Simulation summary

Formula; Symmetry; System; Theory; Remark; Result
ZrPdSi; P-62m; (10-10) surface, thickness t = 22.8 Å; MS1; -; density of states within about 0.2 eV of the Fermi level 0.488 states/eV per atom
CaRuBN; P4/nmm; substitutional O impurity at the N site, 1 out of 8; PBEsol; -; substitution energy -3.37 eV
Zr4AuGaN2; P-6m2; -; PBEsol; -; "density of states within about 0.2 eV of the Fermi level 0.504 states/eV per atom; shear modulus (Hill average) 72.20 GPa; Young's modulus (Hill average) 188.9 GPa; elastic constant C11 261.5 GPa; elastic constant C12 110.8 GPa; elastic constant C13 114.9 GPa"
Mg3Bi2; R-3c; (0001) surface, thickness t = 8.6 Å; HSE06; -; electron affinity 3.27 eV
SrRuZnP; P4/nmm; -; r2SCAN; -; density of states within about 0.4 eV of the Fermi level 0.407 states/eV per atom
MnPtSe4; P2/m; -; SCAN+rVV10; -; largest spin moment on one atom 3.440 μB
TiMoS2Se2; P3m1; substitutional Cl impurity at the S site (next to 3 Ti), 1 out of 8; r2SCAN+D3(BJ); -; substitution energy -0.61 eV
Sb2AsS2; C2/m; Ca substituting for Sb (3-fold site), 1 in 12; PET-OMAD-S+D3(BJ) (machine-learned potential); -; substitution energy -2.63 eV
B5P2AsSb2; Imm2; substitutional Ge impurity at the Sb site (site 1 of 2), 1 out of 10; r2SCAN; -; "lattice constant a 3.418 Å; lattice constant b 3.415 Å; lattice constant c 24.48 Å; mean distance from the doped site to its 4 nearest neighbours 2.088 Å; change in volume per atom -1.185 %"
Hf4ZrSSe9; Cm; -; HSE06+D3(BJ); doubtful: it includes the strain energy of another functional's geometry; energy of mixing from Hf5SSe9 and Zr5SSe9 in the Cm structure 1.340 meV/atom
CoNi2Zn; R-3m; -; HSE06; doubtful: it includes the strain energy of another functional's geometry; formation energy -0.01 eV/atom
Mg5Zn3O8; P2/m; neutral missing O atom (site 4 of 4), vs. pure elements, 32 atoms/cell; r2SCAN; -; formation energy 6.08 eV